First-principles data

[HSE06] O vacancy with added H and OH near the interface of nitrided SiO2 on the polar faces of 4H-SiC, 0.9 Å into the amorphous SiO2 from interface 1, the Si face, (0001), of 4H-SiC against nitrided SiO2 (remark: one site in one model; a metastable level; a lower structure may be missing; its rebonding leaves an atom further out short of a bond; the defect moves or rebonds away from this site; this method missed its lab check): position of the +2/+1 charge transition level relative to the valence-band maximum of 4H-SiC = 2.46 eV